First-principles data

Formula & Space group & System & Functional & Remark & Result \\
\hline
amorphous ternary oxide containing gallium and zinc in a mole ratio of 1 to 2 & - & O atom (neighbours Zn at 1.94 Å (which has 3 O), Ga at 1.95 Å (4 O), Zn at 2.02 Å (4 O), Zn at 2.14 Å (5 O); 3.47 Å from the defect) at an O vacancy (charge +2; the missing O was bonded to 1 Ga and 3 Zn; nearest metals Zn at 2.3 Å, Zn at 2.4 Å, Zn at 2.7 Å, Ga at 3.0 Å and Ga at 3.5 Å) & r2SCAN with half a core hole & such values missed their lab check; a learned potential made the glass & O K-edge NEXAFS onset shift referenced to the same atom without the defect -0.17 eV; defect-induced shift of the same atom's O K-edge absorption centroid -0.06 eV \\
atomic H adsorbed on Ru(0001) precovered with 2.5 (MeCp) per nm² & - & 1.59 nm² cell & RPBE//rev-vdW-DF2 & the same calculation in rev-vdW-DF2 missed its lab check on clean surfaces & formation energy E$_{f}$ with respect to gaseous H$_{2}$ -0.40 eV \\
initially adsorbate-free anatase TiO$_{2}$(001) with 5.5 O per nm² swapped for S & - & reaction O(surface) + H2S(g) → S(surface) + H2O(g), 1.28 nm² cell & r2SCAN+rVV10 & not checked against measurements; the starting surface has a lower form & interval-averaged reaction energy (coverage from 3.1/nm² to the current coverage) 0.06 eV \\
wurtzite aluminum nitride & - & substitutional O impurity at the N site next to a substitutional O impurity at the N site, charge +1, spin 1/2, about Cs symmetry, nucleus: N with 4 Al at 1.88 Å, 3.59 Å from the atom with the most spin & r2SCAN on HSE06 geometries & this charge is never the stable one & ¹⁴N nuclear quadrupole coupling constant 0.17 MHz; ∫(ρ↑ − ρ↓) dV over the atom's Voronoi cell 0.077 electrons \\
OH-terminated amorphous HfO$_{2}$ (6.7 OH nm⁻²) & - & Ta atom (in C12H29N3Ta; bonded to 3 N, and to 2 O of the surface) of the adsorbed product of the step O-H* + Ta(NtBu)(NEt2)3 → O-Ta(NtBu)(NEt2)2* + HNEt2, coverage 0.84 per nm² & PBEsol ΔSCF on r2SCAN+rVV10 geometries & not checked against measurements; one small patch, and a learned potential made the glass; the product may have lower forms; less sure for a transition metal in a compound & core-level Ta 4f7/2 binding-energy shift (relative to Ta bonded to 4 N in gaseous Ta(NtBu)(NEt2)3) -0.34 eV \\
bare GaN(10-10) & - & Cl atom (in AlCl2; bonded to Al, and to Ga of the surface) of reacted AlCl3 (split into AlCl2 (on Ga and N) and Cl (on Ga)), coverage 1.01 per nm² & PBEsol ΔSCF on r2SCAN+rVV10 geometries & its lab check passed, but had no case like this; other products may be lower & Cl 2p3/2 binding energy (referenced to the vacuum level of the adsorbate-free surface, calibrated to one measured line) 204.61 eV \\
α-quartz SiO2(10-10) with 7.6 vicinal silanols per nm², after adsorbing 0.8 HF per nm² & - & 1.31 nm² cell & HSE06//r2SCAN+rVV10 & - & vacuum potential energy step change from the unmodified surface, relative to the deep-slab potential 0.01 eV \\
rutile stannic oxide & P4$_{2}$/mnm & substitutional Nb impurity at the Sn site next to a substitutional N impurity at the O site, charge 0, Cs symmetry, local vibrational mode: the only one, mainly a stretch of Nb-N & HSE06 at r2SCAN's lattice & its lab check passed, but had no case like this & harmonic vibrational wavenumber 904 cm^-1 \\
Si(110), with one F on each top Si atom & - & etch step (*Si)(*SiF)SiF2 + H(g) → (*SiF)SiHF2 + *Si• (H• breaking the Si-Si back bond; once the site has reacted with 1 F2), 1.25 nm² cell & HSE06-D3(BJ)//r2SCAN+rVV10 & not checked against measurements & product energy relative to the separated reactants -1.93 eV \\
zirconium monosilicide (ZrSi) & Cmcm & Zr-site vacancy next to a C interstitial defect & r2SCAN & - & relaxation volume in a 192-site supercell -0.1 Å3; minimum interatomic distance between the defect atom and Si 1.97 Å; distance from the C defect atom to the center of the vacant site 1.81 Å; net atomic charge of the C defect atom from Bader analysis -2.15 e \\
ZrC & Fm-3m & Fe migration by the vacancy mechanism, on Zr's site, paired with a vacancy of Zr & r2SCAN & - & Bader charge of Fe in the lowest-energy configuration 0.81 e; μ(Fe) in the lowest-energy state 2.35 μ_B; defect relaxation volume in the ground state 3.4 Å3; shortest Fe-C distance in the lowest-energy state 1.80 Å \\
the aqueous oxidation of the Si-H bond of Si(SiH3)(CH3)(OH)-H (a cluster model of silicon with carbon) by peracetic acid & - & 3 further explicit waters, etchant at 1 mol/L, multistep oxidation & r2SCAN-D4/SMD//B3LYP-D4 & this method missed its lab check & ΔG for forming the first intermediate, an adduct, from the separate reactants at 25 °C 74.1 kJ mol⁻¹; ΔG(separated reactants → adduct Int2) at 25 °C 43.9 kJ mol⁻¹; Gibbs energy of the third transition state relative to the separated reactants (H-O forms, Si-H breaks, O-O breaks and H transfer, 25 °C) 64.0 kJ/mol \\
a shorted capacitor of polar (Pca21) Hf0.5Zr0.5O2 (001) between Mo(110) electrodes & - & 8 cation planes thick, ordered alloy, bcc Mo strained to fit the film, abrupt single-domain model, polarization counted from cubic fluorite, with Sc in place of all the outermost cations and 1/2 O removed for each outermost cation at its top interface, at the bottom electrode & PBEsol with a finer k-mesh on r2SCAN+rVV10 geometries & the same calculation in r2SCAN+rVV10 missed its lab check; includes any change in the interface's bonding & ΔΦ$_{B}$ for electrons (P away from electrode − P toward electrode) 0.00 eV \\
entrance-channel complex of the gas-phase IrCl(CO)$_{2}$ + CH$_{3}$CH$_{2}$I → Ir(C$_{2}$H$_{5}$)ClI(CO)$_{2}$ oxidative addition & - & singlet & PBE0-D3(BJ)//ωB97X-D3(BJ) & not checked against measurements & relative enthalpy at 298 K (vs. separated reactants) -100.6 kJ mol⁻¹ \\
gaseous SbCl2(OEt) & - & name: dichloro(ethoxo)antimony & G0W0@ωB97X-D3(BJ)//ωB97X-D3(BJ) & - & binding energy of the occupied level numbered 1 from the HOMO, degenerate sets counted once 10.6 eV \\
clean monoclinic ZrO$_{2}$($\bar{1}$11) slab & - & Si atom (bonded to H and 3 C) of intact adsorbed SiHMe3, coverage 0.75 per nm² & PBEsol ΔSCF on r2SCAN+rVV10 geometries & its lab check passed, but had no case like this; at best metastable, as a reacted form is lower & Si 2p3/2 binding energy (referenced to the vacuum level of the adsorbate-free surface, calibrated to one measured line) 105.85 eV \\